formula  case  theory  remark  result
reaction Ru(Me-amd)* + H* → Ru* + HMe-amd* on Ru/Si-terminated CsCl-type RuSi(110)  HMe-amd: N,N'-dimethylacetamidine, Me-amd: N,N'-dimethylacetamidinate  RPBE//rev-vdW-DF2  this method puts whole depositions too far uphill  reaction energy for separately adsorbed reactants and products 0.48 eV
ligand exchange [Hf(OH)$_{4}$(H$_{2}$O)$_{2}$] + C$_{2}$H$_{6}$O$_{2}$ → [Hf(C$_{2}$H$_{5}$O$_{2}$)(OH)$_{3}$(H$_{2}$O)] + 2 H$_{2}$O in water  ligand, in any protonation state: ethylene glycol  ωB97M-V/SMD//B3LYP-D4 with 12 explicit outer waters plus a DLPNO-CCSD(T) correction found without them  not checked against measurements, and ωB97M-V/SMD's mean absolute error on binding constants is 1.8 log units  decadic logarithm of K$_{eq}$ at 25 °C 2.6
gaseous MoO2Cl(OiPr)  name: chloro(isopropoxo)dioxomolybdenum  ωB97M-V//ωB97X-D3(BJ)  -  Mo 4d component of the MO hosting the attached electron after geometry relaxation of the anion 61 %; O 2p component of the MO hosting the attached electron after geometry relaxation of the anion 22 %; Cl 3p component of the MO hosting the attached electron after geometry relaxation of the anion 8 %; proportion of the additional electron's orbital in the relaxed negative ion not described by the free atoms' occupied shells 5 %; root-mean-square orbital radius r$_{rms}$ of the excess electron (relaxed anion) 1.6 Å
hydrogen-passivated silicon (001) surface with 2×1 periodicity  reaction GaCl3(g) + H* → GaCl2* + HCl(g) (exchange with a surface group; the two bonds swap partners) at a surface Ge atom next to Ge, cell cross-section 2.36 nm² parallel to the surface  transition-state theory on rev-vdW-DF2//r2SCAN+rVV10  not checked against measurements  log10 of the rate in s⁻¹ per unoccupied site for gas-phase reactant at 1 Torr crossing the barrier at 400 °C -0.7; log10 of the rate in s⁻¹ per unoccupied site for gas-phase reactant at 1 Torr crossing the barrier at 600 °C 0.0; log10 of the rate in s⁻¹ per unoccupied site for gas-phase reactant at 1 Torr crossing the barrier at 800 °C 0.6; log10 of the rate in s⁻¹ per unoccupied site for gas-phase reactant at 1 Torr crossing the barrier at 1000 °C 1.0; log10 k$_{ads}$→TS (k in s⁻¹) at 400 °C 5.9; log10 k$_{ads}$→TS (k in s⁻¹) at 600 °C 7.6